Crystal  Symmetry  System  Theory  Remark  Theoretical VBM–CBM gap [eV]
(001) intermetallic VAu8 surface  I4/mmm  4.0 Å film  HSE06 hybrid DFT  not the ground state  0.00